Computed values

crystal  symmetry  case  method  remark  result
Zr6Ge2N  P-31m  -  HSE06  -  average DOS within approximately ±0.2 eV of the Fermi level 0.548 states/eV per atom; polycrystalline shear modulus in the Voigt-Reuss-Hill approximation 29.28 GPa; Young's modulus (Voigt–Reuss–Hill average) 80.52 GPa; stiffness matrix element C11 188.0 GPa; stiffness matrix element C12 61.34 GPa; stiffness matrix element C13 67.89 GPa
PuSi2  I41/amd  -  LDA  not the ground state  average DOS within approximately ±0.2 eV of the Fermi level 2.441 states/eV per atom; spin polarization near the Fermi level 76.55 %; largest single-site spin moment (m_max) 4.716 μB
Li3Sn  Fm-3m  -  HSE06  -  average DOS within approximately ±0.2 eV of the Fermi level 0.273 states/eV per atom; mean Fermi speed 9.670 10⁵ m/s
AlB2  P6/mmm  sheared by +2.4% between the [11-20] and [1-100] axes  PBEsol  -  average DOS within approximately ±0.2 eV of the Fermi level 0.124 states/eV per atom; energy relative to the unstrained structure 3.743 meV atom⁻¹; shear stress σ_s 5.793 GPa
Zr3TaIn2C2  P3m1  -  AM05  -  average DOS within approximately ±0.2 eV of the Fermi level 0.355 states/eV per atom
CaMnPH  P6_3mc  -  MS-B86bl  not the ground state; doubtful: it relaxed to a cell whose proportions differ from the given one's by over 8%  average DOS within approximately ±0.2 eV of the Fermi level 0.224 states/eV per atom; spin polarization near the Fermi level -78.18 %; largest single-site spin moment (m_max) 4.268 μB
beta-Sn  I4_1/amd  -  PBEsol  -  average DOS within approximately ±0.2 eV of the Fermi level 0.462 states/eV per atom; mean Fermi speed 12.90 10⁵ m/s
NbRuIrCu  Pmmm  -1.2% isotropic strain within the (001) plane  r2SCAN  -  average DOS within approximately ±0.2 eV of the Fermi level 0.897 states/eV per atom; mean Fermi speed 2.852 10⁵ m/s; energy relative to the unstrained structure 4.708 meV atom⁻¹; ⟨σ_∥⟩ (tension positive) -4.438 GPa
Ba2SrFeO6  Fm-3m  -  r2SCAN  -  average DOS within approximately ±0.2 eV of the Fermi level 0.455 states/eV per atom; spin polarization near the Fermi level -99.97 %; polycrystalline shear modulus in the Voigt-Reuss-Hill approximation 42.74 GPa; Young's modulus (Voigt–Reuss–Hill average) 113.8 GPa; stiffness matrix element C11 221.8 GPa; stiffness matrix element C12 58.21 GPa
Hf2RhZn3  P4mm  -  r2SCAN  -  average DOS within approximately ±0.2 eV of the Fermi level 0.610 states/eV per atom
Ir2Co7Ni  P3m1  at 20 GPa  r²SCAN-L  -  average DOS within approximately ±0.2 eV of the Fermi level 0.957 states/eV per atom; spin polarization near the Fermi level -16.25 %; largest single-site spin moment (m_max) 1.686 μB
Y2MgAl  P4/mmm  -  LDA  -  average DOS within approximately ±0.2 eV of the Fermi level 0.697 states/eV per atom; mean Fermi speed 2.840 10⁵ m/s
Mg4RhPd2Ag  R-3m  -  PBEsol  -  average DOS within approximately ±0.2 eV of the Fermi level 0.420 states/eV per atom
Ti6NiAl  Pm-3  -1% isotropic strain within the (001) plane  r2SCAN  -  average DOS within approximately ±0.2 eV of the Fermi level 1.250 states/eV per atom; energy relative to the unstrained structure 2.096 meV atom⁻¹; ⟨σ_∥⟩ (tension positive) -2.186 GPa
h-W2N3  -  ε_[0001] = +1.2%, uniaxial  HISS+SOC  -  average DOS within approximately ±0.2 eV of the Fermi level 0.271 states/eV per atom
Y5Cu4Ga  P4/mmm  -  PBEsol  -  average DOS within approximately ±0.2 eV of the Fermi level 0.609 states/eV per atom
AgSnBi  Cm  -  OFR2  -  average DOS within approximately ±0.2 eV of the Fermi level 0.305 states/eV per atom; mean Fermi speed 5.753 10⁵ m/s
TiCr5Ga2  P-4m2  ε_[100] = -1.5%, uniaxial  HSE06  -  average DOS within approximately ±0.2 eV of the Fermi level 0.265 states/eV per atom
NaAc2FeSe6  Fm-3m  -  HSE06  -  average DOS within approximately ±0.2 eV of the Fermi level 0.266 states/eV per atom; largest single-site spin moment (m_max) 3.371 μB
AuCuZn2  Pmmn  -2.4% biaxial strain in the (001) plane, other dimensions held  HSEsol  -  average DOS within approximately ±0.2 eV of the Fermi level 0.200 states/eV per atom
Ir7Ga  Fm-3m  -  PBEsol  doubtful  average DOS within approximately ±0.2 eV of the Fermi level 0.801 states/eV per atom
Sc5Ag4In  P4/mmm  +1.5% biaxial strain in the (001) plane  r2SCAN  -  average DOS within approximately ±0.2 eV of the Fermi level 0.738 states/eV per atom; energy relative to the unstrained structure 2.604 meV atom⁻¹; ⟨σ_∥⟩ (tension positive) 1.406 GPa
HfNi7  P-6m2  -  GAM  -  average DOS within approximately ±0.2 eV of the Fermi level 1.466 states/eV per atom; spin polarization near the Fermi level -71.00 %; largest single-site spin moment (m_max) 0.716 μB
Ag5PdAl  P1  at 12 GPa  PBEsol  -  average DOS within approximately ±0.2 eV of the Fermi level 0.289 states/eV per atom
CuGaTe2  Pm  +1.6% isotropic strain within the (001) plane  LDA  -  average DOS within approximately ±0.2 eV of the Fermi level 0.046 states/eV per atom
Mg2Ti4CN  P-3m1  -  LDA  -  average DOS within approximately ±0.2 eV of the Fermi level 0.746 states/eV per atom
LaAgInGa2  Imm2  constrained to the LaCuInGa2 lattice  r2SCAN  -  average DOS within approximately ±0.2 eV of the Fermi level 0.269 states/eV per atom
Na3SbTe4  C2/m  constrained to the Ag3SbTe4 lattice  PBEsol  -  average DOS within approximately ±0.2 eV of the Fermi level 0.808 states/eV per atom
PdPbS4  P2/m  constrained to the PdSnS4 lattice  r²SCAN+D3(BJ)  -  average DOS within approximately ±0.2 eV of the Fermi level 0.094 states/eV per atom
HoInSe2  R-3m  -  r2SCAN  -  average DOS within approximately ±0.2 eV of the Fermi level 0.617 states/eV per atom; mean Fermi speed 0.567 10⁵ m/s; spin polarization near the Fermi level -94.72 %; largest single-site spin moment (m_max) 3.815 μB
Ag7Cu  C2/m  -  HSE06  -  average DOS within approximately ±0.2 eV of the Fermi level 0.216 states/eV per atom
Fe4Pt3Ni  Pmmm  -  v2-sregTM  -  average DOS within approximately ±0.2 eV of the Fermi level 0.643 states/eV per atom; spin polarization near the Fermi level -47.96 %; largest single-site spin moment (m_max) 3.007 μB